DFT results

elementary step SiBrCl* → SiCl* + Br* on Si-terminated MoSi2(10-11) (hexagonal phase); rev-vdW-DF2 (remark: this method missed its lab check; the surface itself rearranges); activation barrier from the adsorbed reactant: 0.33 eV
dissociative ionization of gaseous SiFBrI2 into SiBrI2 + F⁺ + 2 e⁻ by electron impact; CCSD(T)//ωB97X-D3(BJ) (remark: not checked against measurements); thermochemical threshold energy at 0 K: 23.59 eV
an isolated pair of neutral H and Ba atoms, lowest electronic state found, the interaction energy over the bare nuclei's repulsion; scalar-relativistic r2SCAN (remark: not checked against measurements); screening function (0.6 Å apart): 0.0685; screening function (0.7 Å apart): 0.0503; screening function (0.8 Å apart): 0.0365; screening function (0.9 Å apart): 0.0264; screening function (1 Å apart): 0.0189; screening function (1.1 Å apart): 0.0133
Br-covered Al(110) at a coverage of 2.2 Br atoms/nm², starting from the clean surface, removal of one surface atom as AlBr(g), A = 0.90 nm² per surface cell; RPBE//r2SCAN+rVV10 (remark: not checked against measurements; an upper bound); removal energy (at the easiest site found, with any ligands taken from the surface): 1.71 eV
a-SiO2 with a surface OH coverage of 4.1 per nm², reaction [C2F3O2]* + Ru(tmm)(CO)3 → [C2F3O2]Ru(tmm)(CO)2* + CO (Ru(tmm)(CO)3 = tricarbonyl(trimethylenemethane)ruthenium) at a full inhibitor layer of CF3COOH (bound by CF3COOH + OH* → C2O2F3* + H2O; 3.4 per nm²), slab cell with a surface area of 1.45 nm²; optB88-vdW//r2SCAN+rVV10 (remark: not checked against measurements; one patch of a glass that a learned potential made; the slab has a lower form); reaction energy (from the separated reactants to the adsorbed products): 0.50 eV; reaction energy (from the separated reactants to the separated products): 0.94 eV
gas-phase reaction La(nPr)3 → LaH(nPr)2 + propene; r2SCAN-D4//PBE0-D3(BJ) (remark: not checked against measurements); reaction enthalpy at 298 K: 118.2 kJ/mol
aqueous cleavage of the Ge-H bond of GeH(GeH3)2-H (a cluster model of germanium) by water (helped by ethylenediamine), extra explicit waters: 3, etchant: 1 M, mechanism: associative; ωB97M-V/C-PCM//B3LYP-D4 (remark: this method missed its lab check; the change with temperature is unreliable; rough, as its top isn't a saddle; ωB97M-V's barriers for Ge and SiGe are far above those from measured etch rates); log10 of the Eyring rate per bond in s⁻¹ (80 °C, 1 mol/L of etchant): -12.6
O-site F dopant in amorphous InGaZnO (In/Ga/Zn = 5/1/6), O site originally coordinated by Ga (1.87 Å) and three Zn (2.02, 2.10 and 2.14 Å); HISS (remark: a learned potential made the glass; not checked against measurements; one site in one model; may include the glass's own relaxation); transition level below conduction band (+1/-1): -0.57 eV
rutile TiO2 with 1 Al for Ti and 1 interstitial H in 8 formula units, lowest arrangement found, (101) film clamped to the lattice of MoO2, space group P1, the ideal rutile cell's axes, single domain at 0 K and fixed strain; DFT-PBEsol (remark: the same calculation in r2SCAN+rVV10 missed its lab check; for one orientation of the dopants; the cell is polar, so this may be a frozen ferroelectric's response; undoped rutile TiO2 comes out much too soft); lowest principal static permittivity: 33.9; middle principal static permittivity: 72.5; highest principal static permittivity: 117
electron-attachment-induced fragmentation of vapor-phase SiF3O into SiOF2⁻ and neutral F; B2GP-PLYP-D3(BJ)//ωB97X-D3(BJ) (remark: not checked against measurements); thermochemical threshold energy at 0 K: 2.61 eV
α-Al2O3(0001) with no adsorbates, reaction SiMe3Cl → SiMe3* + Cl* (dissociative adsorption), lateral cell area of 1.37 nm²; r2SCAN+rVV10; zero-point correction to the activation barrier (from the adsorbed state): -0.02 eV; zero-point correction to the transition-state energy (relative to the separated reactants): -0.02 eV; zero-point correction to the adsorption energy before reaction: 0.00 eV; zero-point correction to the reaction energy (from the separated reactants to the product): -0.01 eV
indium gallium zinc oxide (space group No. 10), Ga-vacancy pair (Ga_Zn–v_In), Ga and Zn ordered in rows, charge -1, spin 1/2, on the In site with 6 O at a mean 2.19 Å, about Cs symmetry, nucleus: Ga with 5 O at 1.87 to 2.17 Å, 3.7 Å from the atom with the most spin, mean of 2 alike; DFT-HSE06 (remark: the isotropic part lacks core polarization); isotropic ⁶⁹Ga hyperfine coupling a: -2.85 MHz; axial ⁶⁹Ga hyperfine coupling b (A∥ = a + 2b): 0.38 MHz
a-InGaZnO (In:Ga:Zn = 2:3:1), O atom (bonded to 2 In, 1 Ga and 1 Zn; 3.24 Å from the defect) at an O vacancy (charge 0; the missing O was bonded to 2 In and 1 Ga; nearest metals In at 2.2 Å, In at 2.3 Å, Ga at 2.9 Å, In at 3.0 Å and Zn at 3.4 Å); DFT-r2SCAN (remark: not checked against measurements; a learned potential made the glass; it may ionize in a larger cell; with the core hole its sign may differ); initial-state O 1s binding-energy shift (relative to its element's mean in the defect-free film): 0.21 eV; initial-state O 1s binding-energy shift (relative to the same atom without the defect): -0.32 eV
cleavage of the Si–O bond by aqueous OH⁻ in the SiF3-OSi(OSiH3)3 cluster model of SiO2, 3 additional explicit H₂O, etchant at 1 mol L⁻¹, alternative pathway (associative) rather than the lowest found; ωB97M-V/C-PCM//B3LYP-D4 (remark: this method missed its lab check; rough, as a constrained structure stands in for a saddle; the vibrations don't confirm a saddle); Gibbs energy barrier at 25 °C (largest rise from the reactants or any minimum reached first): 71.9 kJ/mol
Ir (space group Fm-3m), free-standing 0.39 nm thick (100) film, 2 atomic layers; DFT-r2SCAN (remark: this method missed its lab check on elements' work functions; the relaxation wasn't fully converged; magnetic here, unlike the bulk, perhaps spuriously); work function: 5.70 eV
amorphous Si2N2O with 1.7 NH2, 3.4 OH and 3.4 NH per nm², reaction NH2* + aniline → NHPh* + NH3 (surface group's replacement), lateral cell size 1.18 nm²; r2SCAN+rVV10 (remark: one patch of a glass that a learned potential made); zero-point correction to the activation barrier (from the adsorbed state): -0.07 eV; zero-point correction to the transition-state energy (relative to the separated reactants): -0.06 eV; zero-point correction to the adsorption energy before reaction: 0.01 eV
hydroxylated m-ZrO2(-111) with 4.5 × 10¹⁴ bridging OH/cm², reaction [C6H5N]H* + Ru(EtCp)2 → [C6H5N]Ru(EtCp)* + EtCpH (Ru(EtCp)2 = bis(ethylcyclopentadienyl)ruthenium) at a full inhibitor layer of aniline (bound by aniline + OH* → C6H6N* + H2O; 2.3 per nm²), less one molecule per cell,, A = 1.33 nm², P = 10 Pa; transition-state theory on optB88-vdW//r2SCAN+rVV10 (remark: not checked against measurements; with estimated vibrations); log10 of the net rate per site in s⁻¹, ignoring competing reactions (150 °C): -20.5; log10 of the net rate per site in s⁻¹, ignoring competing reactions (250 °C): -15.3; log10 of the net rate per site in s⁻¹, ignoring competing reactions (350 °C): -13.1
Hf0.5Zr0.5O2:Ti (Pca2₁, Ti on 6.25% of cation sites), (111) film with ε_xx = ε_yy = +3% in the film plane, one quasirandom Hf15Zr15Ti2O64 supercell, monodomain, index 1 for the long axis, index 3 for the polarization direction relative to fluorite; r2SCAN+rVV10 (remark: not checked against measurements; linear only in small strains; functionals disagree widely); piezoelectric constant e33: -4.78 C/m²
clean Ru(0001) surface, C atom (in C5H5; bonded to H and 2 C, and to 2 Ru of the surface) of the adsorbed product of the step RuCp2 → Ru(C5H5)* + C5H5*, 0.99 nm⁻² coverage; RPBE ΔSCF on r2SCAN+rVV10 geometries (remark: not checked against measurements; the product may have lower forms); core-level C 1s binding-energy shift (relative to C bonded to H, 2 C and Ru in gaseous RuCp2, after adding the adsorbate-free surface's work function): -0.66 eV
an adlayer of CH on W(110), 1.14 nm² cell; r2SCAN+rVV10//rev-vdW-DF2; mean formation energy per adsorbate (14.1 per nm², against CH4(g) and H2(g)): 1.01 eV
gas-phase reaction e + C2H5 → CH3CH⁺ + H + 2e with rearrangement of the fragment ion, parent molecule: ethyl radical; B2GP-PLYP-D3(BJ)//ωB97X-D3(BJ) (remark: not checked against measurements); thermochemical threshold energy at 0 K: 11.80 eV
monoclinic HfO2(-111) hydroxylated to 2.3 bridged and 2.3 terminal OH groups/nm², surface Hf atom (bonded to 5 O, and to O of the adsorbate; 1.5 Å below the adsorbate-free surface's top heavy atom) beside intact adsorbed MeCHO, 0.76 nm⁻² coverage; HSE06 ΔSCF on r2SCAN+rVV10 geometries (remark: its lab check passed, but had no case like this; a bond of the surface opens; less sure for a transition metal in a compound); core-level Hf 4f7/2 binding-energy shift (relative to the substrate's own line): -0.09 eV
CH3OH* fragmentation step giving CH3* + OH* on a NiSi(111) slab with an Ni/Si mixed termination; rev-vdW-DF2; C-O distance in the transition state (breaking bond): 2.11 Å; magnitude of the transition state's imaginary frequency (rigid slab): 343 cm-1; net Bader charge on the adsorbate in the transition state: -0.51 e; zero-point correction to the forward barrier: -0.16 eV
isolated In atom dissolved in a-SiO2 (OH:Si = 1:6), charge state +3, ground-state site in each structural model, averaged over models; DFT-r2SCAN (remark: this method missed its lab check; the glass is a bond-switching model); distance from In to its nearest atom: 2.12 Å